crystal & symmetry & method & remark & B/G ratio & longitudinal sound velocity [km s⁻¹] & shear-wave speed c_s [km s⁻¹] & average speed of sound [km s⁻¹] & Debye temperature [K] & lower limit of lattice thermal conductivity [W/(m·K)] \\
\hline
BaSr2Ag4 & Immm & DFT-r2SCAN & metallic, and in good metals electrons carry most of the heat & 2.17 & 3.04 & 1.62 & 1.81 & 172 & 0.35 \\
Gd2Hf2O7 & C2/m & DFT-r2SCAN & - & 3.65 & 4.63 & 2.07 & 2.34 & 273 & 0.75 \\
SnSO4 & P2_1/c & DFT-r2SCAN & - & 1.31 & 2.88 & 1.77 & 1.96 & 235 & 0.58 \\
Sc5In2Sb & I4/mcm & DFT-r2SCAN & metallic, and in good metals electrons carry most of the heat & 1.91 & 4.81 & 2.67 & 2.98 & 310 & 0.69 \\
CaAg3In2 & C2/m & DFT-r2SCAN & metallic, and in good metals electrons carry most of the heat & 3.06 & 3.52 & 1.68 & 1.89 & 201 & 0.49 \\
UO2(IO3)2 & P21/c & DFT-r2SCAN & - & 1.33 & 3.07 & 1.88 & 2.08 & 244 & 0.59 \\
C24H28B2CaN16O2 & P-1 & r²SCAN+rVV10 & - & 2.23 & 3.96 & 2.10 & 2.34 & 323 & 0.97 \\
Ag2In8Sn & P-1 & DFT-r2SCAN & metallic, and in good metals electrons carry most of the heat & 7.60 & 2.60 & 0.87 & 0.99 & 101 & 0.28 \\
RbSi & I4_1/acd & DFT-r2SCAN & - & 1.71 & 3.29 & 1.89 & 2.10 & 193 & 0.38 \\
NaNd(SO4)2 & P-1 & DFT-r2SCAN & - & 2.10 & 5.26 & 2.84 & 3.17 & 403 & 1.1 \\
CaIrZnGa & Cmc2_1 & DFT-r2SCAN & metallic, and in good metals electrons carry most of the heat & 2.15 & 3.49 & 1.87 & 2.09 & 233 & 0.56 \\
Sc6Te3Se2S & C2/m & DFT-r2SCAN & metallic, and in good metals electrons carry most of the heat & 1.65 & 5.11 & 2.96 & 3.28 & 347 & 0.77 \\